Computed values

N12 gives Zr4RhCo (I422) a N(E) within ~0.2 eV of EF of 1.395 states/eV per atom.